Simulation summary

r²SCAN+rVV10 gives Ti(0001) bonded to TaN-ended Ta$_{2}$N(10−11) (ε-Fe2N structure) (remark: this method failed its lab check) an ideal work of separation of 4.49 J m⁻², an adhesion work (no more than twice the surface energy of the metal) of 4.49 J m⁻² and a wetting angle θ of 30 degrees.
r²SCAN+rVV10 predicts that Pt$_{3}$Ge(112) with a Co$_{2}$MnSi(110) overlayer has an ideal work of separation of 3.83 J m⁻², a minimum interfacial distance of 2.42 Å and a contact potential difference Φ(Co$_{2}$MnSi) − Φ(Pt$_{3}$Ge) of -0.30 eV.
r²SCAN+rVV10 predicts that Ti(0001) bonded to YB$_{2}$(10−11) (aluminium diboride structure) (remark: this method failed its lab check) has an ideal work of separation of 3.59 J m⁻², an adhesion work (no more than twice the surface energy of the metal) of 3.59 J m⁻² and a wetting angle θ of 61 degrees.
r²SCAN+rVV10 gives As$_{2}$Te$_{3}$(001) with an YNi$_{2}$(110) overlayer (remark: this method failed a lab check: work of separation) an ideal work of separation of 2.75 J m⁻².
r²SCAN+rVV10 predicts that P42/nmc ZrO2(100) on P21/c Sr2B2O5(101) has an ideal work of separation of 1.55 J m⁻², a minimum interfacial distance of 2.22 Å and an interface dipole of 3.32 eV.
r²SCAN+rVV10 predicts that Pb(111) bonded to Mo$_{2}$N(001) (anti-anatase structure) has an ideal work of separation of 1.70 J m⁻², an adhesion work (no more than twice the surface energy of the metal) of 0.93 J m⁻², a wetting angle θ of 0 degrees and an interface distance d$_{int}$ of 2.40 Å.
r²SCAN+rVV10 predicts that tetragonal MoO$_{2}$(100) with a HfIr$_{3}$(111) overlayer has an ideal work of separation of 2.83 J m⁻², a minimum interfacial distance of 2.11 Å and a contact potential difference Φ(HfIr$_{3}$) − Φ(MoO$_{2}$) of -1.34 eV.
r²SCAN+rVV10 predicts that WS$_{2}$(0001) with a cubic HfO$_{2}$(111) overlayer has an ideal work of separation of 0.37 J m⁻², a minimum interfacial distance of 3.04 Å and an interface dipole of 0.08 eV.